compound  system  functional  remark  result
amorphous Si3N4 with surface densities of 4.3 NH2 and 4.3 NH per nm²  reaction N-[C3H7Cl2Si]* + HfCp(NMe2)3 → N-Hf(C5H5)(NMe2)2* + [C3H7Cl2Si]NMe2 (HfCp(NMe2)3 = (cyclopentadienyl)tris(dimethylamido)hafnium) at a full inhibitor layer of trichloro(propyl)silane (bound by Si(nPr)Cl3 + H* → SiC3H7Cl2* + HCl; 2.6 per nm²), less one molecule per cell,, lateral cell area 1.16 nm², under 10 Pa of gas  transition-state theory on optB88-vdW//r²SCAN+rVV10  not checked against measurements; from a constrained structure, not a true saddle; its edge-sharing tetrahedra may be unusually reactive; one patch of a glass that a learned potential made; the slab has a lower form; with estimated vibrations  log10[k(250 °C)/s⁻¹] for the adsorbed precursor state reacting -28.7
a-Al2O3 slab with 7.2 surface OH per nm²  reaction [C2H3O2]* + MoO2Cl2 → Cl* + [C2H3O2]MoO2Cl* at a full inhibitor layer of acetic acid (bound by AcOH + OH* → C2H3O2* + H2O; 5.4 per nm²), less one molecule per cell,, lateral cell area 1.11 nm², under 10 Pa of gas  transition-state theory on optB88-vdW//r²SCAN+rVV10  not checked against measurements; one patch of a glass that a learned potential made; the reference layer relaxed to a lower form; the slab has a lower form; with estimated vibrations  log10[k(400 °C)/s⁻¹] for the adsorbed precursor state reacting 2.4
dehydrated surface of amorphous SiO2 bearing strained, exposed Si centers and 1.4 free OH groups per square nanometer  reaction Ru(tmm)(CO)3 → Ru(tmm)(CO)2* + CO (Ru(tmm)(CO)3 = tricarbonyl(trimethylenemethane)ruthenium), lateral cell area 1.45 nm², under 10 Pa of gas  transition-state theory on HSE06-D3(BJ)//r²SCAN+rVV10  r2SCAN+rVV10 missed its lab check on sticking probabilities; a lower path may exist; one patch of a glass that a learned potential made; the slab has a lower form; with estimated vibrations  log10[k(250 °C)/s⁻¹] for the adsorbed precursor state reacting -5.4
a-WO3 surface (4.1 OH nm⁻²) representing the native oxide of tungsten  reaction butanal → butanal* (bound by its C and its O), lateral cell area 1.46 nm², under 10 Pa of gas  transition-state theory on HSE06-D3(BJ)//r²SCAN+rVV10  r2SCAN+rVV10 missed its lab check on sticking probabilities; a higher saddle may lie on the way; an unconfirmed saddle; from a constrained structure, not a true saddle; one patch of a glass that a learned potential made; with estimated vibrations  log10[k(250 °C)/s⁻¹] for the adsorbed precursor state reacting 2.0
clean W(110)  reaction Mo(NtBu)2(NMe2)2 → Mo(NtBu)(NMe2)2* + NtBu* (Mo(NtBu)2(NMe2)2 = bis(tert-butylimido)bis(dimethylamido)molybdenum) at a full inhibitor layer of trimethoxy(propyl)silane (bound by Si(nPr)(OMe)3 → SiC5H13O2* + CH2O* + ½ H2; 2.0 per nm²), less one molecule per cell,, lateral cell area 1.48 nm², under 10 Pa of gas  transition-state theory on rev-vdW-DF2//r²SCAN+rVV10  not checked against measurements; a higher saddle may lie on the way; the reference layer relaxed to a lower form; with estimated vibrations  log10[k(250 °C)/s⁻¹] for the adsorbed precursor state reacting -4.0
a-HfO2 slab with 6.7 surface OH per nm²  reaction O-[C3H9Si]* + Hf(NMe2)4 → O-Hf(NMe2)3* + [C3H9Si]NMe2 (Hf(NMe2)4 = tetrakis(dimethylamido)hafnium) at a full inhibitor layer of hexamethyldisilazane (bound by SiMe3(NHSiMe3) + H* → SiC3H9* + SiC3H11N; 2.5 per nm²), lateral cell area 1.19 nm², under 10 Pa of gas  transition-state theory on ωB97M-V//r²SCAN+rVV10  not checked against measurements; an unconfirmed saddle; one patch of a glass that a learned potential made; other bonds change too; with estimated vibrations  log10[k(250 °C)/s⁻¹] for the adsorbed precursor state reacting -8.4
clean Mo(110)  reaction HBpin → C6H12BO2* + H* (by C-H scission; HBpin = pinacolborane), lateral cell area 1.12 nm², under 10 Pa of gas  transition-state theory on optB88-vdW//r²SCAN+rVV10  r2SCAN+rVV10 missed its lab check on sticking probabilities; with estimated vibrations  log10[k(250 °C)/s⁻¹] for the adsorbed precursor state reacting 6.8
H/Si(100)-(2×1) at one H per dimer atom  reaction BCl3 → BCl2* + Cl* (opening one of the surface's Si-Si bonds), lateral cell area 1.18 nm², under 10 Pa of gas  transition-state theory on rev-vdW-DF2//r²SCAN+rVV10  this method missed its lab check on sticking probabilities; with estimated vibrations  log10[k(250 °C)/s⁻¹] for the adsorbed precursor state reacting -5.2
clean Cu(111)  reaction [C5H4N]* + Ru(EtCp)2 → EtCp* + [C5H4N]Ru(EtCp)* (Ru(EtCp)2 = bis(ethylcyclopentadienyl)ruthenium) at a full inhibitor layer of pyridine (bound by pyridine → C5H4N* + ½ H2; 4.7 per nm²), less one molecule per cell,, lateral cell area 1.48 nm², under 10 Pa of gas  transition-state theory on rev-vdW-DF2//r²SCAN+rVV10  not checked against measurements; from a constrained structure, not a true saddle; with estimated vibrations  log10[k(250 °C)/s⁻¹] for the adsorbed precursor state reacting -32.5
clean Ru(0001)  reaction [C3H9OSi]* + Hf(NMe2)4 → NMe2* + [C3H9OSi]Hf(NMe2)3* (Hf(NMe2)4 = tetrakis(dimethylamido)hafnium) at a full inhibitor layer of methoxytrimethylsilane (bound by SiMe3(OMe) → SiC4H11O* + ½ H2; 2.5 per nm²), lateral cell area 1.57 nm², under 10 Pa of gas  transition-state theory on rev-vdW-DF2//r²SCAN+rVV10  not checked against measurements; from a constrained structure, not a true saddle; with estimated vibrations  log10[k(250 °C)/s⁻¹] for the adsorbed precursor state reacting -3.5
TiN(111) capped by 1 ML O in the next-layer N positions, with one in three O bearing H  reaction butanal → C4H7O* + H* (by C-H scission), lateral cell area 0.93 nm², under 10 Pa of gas  transition-state theory on rev-vdW-DF2//r²SCAN+rVV10  this method missed its lab check on sticking probabilities; a lower path may exist; with estimated vibrations  log10[k(250 °C)/s⁻¹] for the adsorbed precursor state reacting -19.6